S_As in Ga4In2As3Sb3 (No. 157) (1 in every 9 substituted) was studied in hybrid DFT (HSE06) (remark: doubtful: it includes the strain energy of another functional's geometry), where its substitution energy equals 0.46 eV. Si_Al (12-fold site) in Al5Au7 (No. 12) (1 in every 15 substituted) was studied in r²SCAN+D3(BJ)-ATM, where its substitution energy equals 1.06 eV. Within MS0, Cl_Se in GaZn2AgSe4 (No. 121) (1 in every 16 substituted) (remark: doubtful: it includes the strain energy of another functional's geometry) is found to have a substitution energy of 1.01 eV. Within DFT-PBEsol, Pt_Rh (site 2 of 3) in NiRh4Sr2Sb3 (No. 21) (1 in every 12 substituted) is found to have a substitution energy of 0.15 eV. Si substituting for As (site 1 of 4) in In7GaAs4Sb4 (Pm) (1 in 8) was studied in DFT-PBEsol, where its substitution energy equals 0.94 eV. Al_Pb in PbS2 (No. 205) (1 in every 16 substituted) was studied in AM05 (remark: doubtful: it includes the strain energy of another functional's geometry), where its substitution energy equals -0.05 eV. Zr_Cd in wurtz-stannite CdCu2SiS4 (1 in every 4 substituted) was studied in DFT (r2SCAN), where its substitution energy equals 0.27 eV. Within DFT (r2SCAN), O substituting for N in Ti4SnSiN2 (P-6m2) (1 in 8) (remark: doubtful) is found to have a substitution energy of -1.05 eV. Within mBEEF, Zr_Hf in BiHfMg (No. 139) (1 in every 10 substituted) (remark: doubtful: it includes the strain energy of another functional's geometry) is found to have a substitution energy of -0.38 eV. Within hybrid DFT (HSE06), Sb_As (site 4 of 4) in Al7P3As4 (No. 1) (1 in every 8 substituted) is found to have a substitution energy of 1.04 eV. Zn_Cu (site 4 of 5) in Cu5Pt6 (No. 1) (1 in every 15 substituted) was studied in MACE-MPA-0 (machine-learned potential), where its substitution energy equals -0.73 eV. Cu substituting for Au in LiAuP2 (Cc) (1 in 10) was studied in AM05 (remark: doubtful: it includes the strain energy of another functional's geometry), where its substitution energy equals 0.62 eV. Pb substituting for Al (site 1 of 2) in D022 VAl3 (I4/mmm) (1 in 27) was studied in DFT-PBEsol, where its substitution energy equals 2.31 eV. Within DFT-PBEsol, As_Ge in Si4C3Ge (No. 38) (1 in every 4 substituted) is found to have a substitution energy of -0.60 eV. Within r²SCAN-L, I_S (site 1 of 2) in Y4CS3 (No. 139) (1 in every 12 substituted) (remark: doubtful: it includes the strain energy of another functional's geometry) is found to have a substitution energy of 3.67 eV. Within DFT (r2SCAN), Nb_V in RhIr6V (No. 123) (1 in every 4 substituted) is found to have a substitution energy of -0.22 eV. Cu_Ru in Sn4ZnRu (No. 140) (1 in every 4 substituted) was studied in BEEF-vdW (remark: doubtful: it includes the strain energy of another functional's geometry), where its substitution energy equals 1.68 eV. Within optPBE-vdW, Ga_Si (site 3 of 3) in Ir3Y2Si5 (No. 15) (1 in every 20 substituted) (remark: doubtful: it includes the strain energy of another functional's geometry) is found to have a substitution energy of 0.48 eV. P_Se (next to 3 Pd) in a sheet of SnPdSe3 (1 in every 12 substituted) was studied in PET-OMat-S (machine-learned potential), where its substitution energy equals 0.45 eV. Within HSE06+D3(BJ), Zn_In (site 2 of 2) in epsilon-InSe (1 in every 16 substituted) (remark: doubtful: it includes the strain energy of another functional's geometry) is found to have a substitution energy of 0.87 eV. Sb substituting for Te (site 5 of 6) in MgCd2Te3 (P3m1) (1 in 18) was studied in DFT (r2SCAN), where its substitution energy equals 2.38 eV. Within r²SCAN+rVV10, Te_Mg in rocksaline MoMgN2 (1 in every 8 substituted) (remark: doubtful: it includes the strain energy of another functional's geometry) is found to have a substitution energy of 9.99 eV. Within DFT (LDA), As_P (3-fold site) in NiVP (No. 189) (1 in every 9 substituted) (remark: doubtful: it includes the strain energy of another functional's geometry) is found to have a substitution energy of 1.20 eV. Within hybrid DFT (HSE06), Ni_Pd in PdY2As2 (No. 186) (1 in every 8 substituted) is found to have a substitution energy of 0.49 eV.